First-principles data

Task: estimate the transition-state theory on ωB97M-V//r2SCAN+rVV10 result for the reaction [C2H3O2]* + Hf(NEtMe)4 → NEtMe* + [C2H3O2]Hf(NEtMe)3 (Hf(NEtMe)4 = tetrakis(ethylmethylamido)hafnium) at a full inhibitor layer of acetic acid (bound by AcOH + OH* → C2H3O2* + H2O; 3.4 per nm²), less one molecule per cell, on amorphous SiO2 with 4.1 OH/nm² (1.45 nm² surface unit cell, gas-phase pressure of 10 Pa) (remark: not checked against measurements; from a constrained structure, not a true saddle; one patch of a glass that a learned potential made; the slab has a lower form; with estimated vibrations).
Answer: log10 of the rate constant from the adsorbed state in s⁻¹ at 250 °C 8.7

Q: What does transition-state theory on optB88-vdW//r2SCAN+rVV10 give for the reaction HfCl4 → HfCl3* + Cl* at a full inhibitor layer of ethanethiol (bound by EtSH + OH* → C2H5S* + H2O; 3.3 per nm²) on amorphous HfO2 with 6.7 OH/nm² (1.19 nm² surface unit cell, gas-phase pressure of 10 Pa) (remark: not checked against measurements; from a constrained structure, not a true saddle; one patch of a glass that a learned potential made; the top may be a constrained point on the way into the layer; with estimated vibrations)?
A: The log10 of the rate constant from the adsorbed state in s⁻¹ at 250 °C is 2.0.

Task: estimate the transition-state theory on HSE06-D3(BJ)//r2SCAN+rVV10 result for the reaction O-H* + Mo(MeCp)(CO)2(NO) → O-Mo(CO)2(NO)* + MeCpH (Mo(MeCp)(CO)2(NO) = dicarbonyl(methylcyclopentadienyl)(nitrosyl)molybdenum) at a full inhibitor layer of aniline (bound by aniline + OH* → C6H6N* + H2O; 4.5 per nm²), less one molecule per cell, on amorphous Al2O3 with 7.2 OH per nm² (1.11 nm² cell, gas at 10 Pa) (remark: not checked against measurements; from a constrained structure, not a true saddle; one patch of a glass that a learned potential made; the slab has a lower form; with estimated vibrations).
Answer: log10 of the rate constant from the adsorbed state in s⁻¹ at 250 °C -35.2

Task: estimate the transition-state theory on HSE06-D3(BJ)//r2SCAN+rVV10 result for the reaction N-H* + Hf(MeCp)2Me2 → N-Hf(MeCp)2Me* + CH4 (Hf(MeCp)2Me2 = dimethylbis(methylcyclopentadienyl)hafnium) at a full inhibitor layer of acetic acid (bound by AcOH + NH2* → C2H3O2* + NH3; 4.3 per nm²) on a-Si3N4 slab terminated by NH2 (4.3 nm⁻²) and NH (4.3 nm⁻²) (1.16 nm² surface unit cell, gas-phase pressure of 10 Pa) (remark: not checked against measurements; its edge-sharing tetrahedra may be unusually reactive; one patch of a glass that a learned potential made; the slab has a lower form; with estimated vibrations).
Answer: log10 of the rate constant from the adsorbed state in s⁻¹ at 250 °C -14.9

Q: What does transition-state theory on optB88-vdW//r2SCAN+rVV10 give for the reaction Ru(tmm)(CO)3 → Ru(tmm)(CO)2* + CO* (Ru(tmm)(CO)3 = tricarbonyl(trimethylenemethane)ruthenium) at a full inhibitor layer of bis(dimethylamino)dimethylsilane (bound by SiMe2(NMe2)2 → SiC6H17N2* + ½ H2; 1.9 per nm²) on bare (0001) face of ruthenium (1.57 nm² surface unit cell, gas-phase pressure of 10 Pa) (remark: not checked against measurements; from a constrained structure, not a true saddle; the inhibitors move aside, over an unknown barrier; the top may be a constrained point on the way into the layer; with estimated vibrations)?
A: The log10 of the rate constant from the adsorbed state in s⁻¹ at 250 °C is -1.9.

Q: What does transition-state theory on rev-vdW-DF2//r2SCAN+rVV10 give for the reaction [CH2O]* + Mo(NtBu)2(NMe2)2 → NMe2* + [CH2O]Mo(NtBu)2(NMe2)* (Mo(NtBu)2(NMe2)2 = bis(tert-butylimido)bis(dimethylamido)molybdenum) at a full inhibitor layer of trimethoxy(propyl)silane (bound by Si(nPr)(OMe)3 → SiC5H13O2* + CH2O* + ½ H2; 2.0 per nm²), less one molecule per cell, on bare (110) face of tungsten (1.48 nm² surface unit cell, gas-phase pressure of 10 Pa) (remark: not checked against measurements; an unconfirmed saddle; the reference layer relaxed to a lower form; with estimated vibrations)?
A: The log10 of the rate constant from the adsorbed state in s⁻¹ at 250 °C is 2.3.